DFT results

Q: What does RPBE give for diffusion of the interstitial C along the (114)[1-10] symmetric tilt grain boundary in C11b WSi2 (remark: not checked against measurements)?
A: The point-defect segregation energy from bulk WSi2 (negative if exothermic) is -2.53 eV.